Simulation summary

According to PET-OMat-S (machine-learned potential), Y4C2SbP in P-6m2 has a G_VRH of 40.69 GPa, a Hill Young's modulus E_H of 104.9 GPa, an elastic constant C11 of 134.6 GPa, an elastic constant C12 of 62.49 GPa, an elastic constant C13 of 51.50 GPa and an elastic constant C33 of 144.2 GPa.